## tetragonal manganese zinc tin nitride (Mn₆ZnSnN₂) (P4/mmm, no. 123)
DFT-PBEsol results
DOS within ~0.2 eV of EF: 0.765 states/eV per atom
spin polarization ratio near the Fermi energy: -28.35 %
max. atomic spin moment ms: 1.075 Bohr magnetons

## YIn2BiTe4 (P2/m)
DFT-PBEsol results
remark: without LO-TO splitting
highest-frequency Γ mode without LO–TO splitting: 160 1/cm

## Pb2FeTaO6 (P4/mmm)
OFR2 results
remark: not the ground state
magnetic moment per atom: 0.43 μB per atom

## C2Cl4N3P (Cmcm)
TPSSh results
theoretical Eg^dir: 4.544 eV

## orthorhombic barium tin sulfide (BaSnS₃) (Cmcm, no. 63)
DFT-PBEsol results
remark: without LO-TO splitting
highest-frequency Γ mode without LO–TO splitting: 311 1/cm

## triclinic SrCaMg₄Al₄N₈ (P1, no. 1), +0.75% equibiaxial strain in (001)
DFT-r2SCAN results
strain energy: 1.096 meV/atom
average of the two in-plane principal stresses (tension taken as positive): 2.093 GPa

## tetragonal intermetallic Ta₃Ir₄Ag (P4/mmm, no. 123)
N12-SX results
theoretical bandgap energy: 0.00 eV

## ZrAgF6 (Fm-3m)
PET-MAD-S 1.6 (machine-learned potential) results
lowest Γ-point phonon frequency excluding acoustic modes (imaginary reported as negative): 30.94 1/cm